LiNi2P2 (I4/mmm, tetragonal), cell and coordinates from the r²SCAN meta-GGA / LAK / average Fermi velocity 4.59 ×10⁵ m/s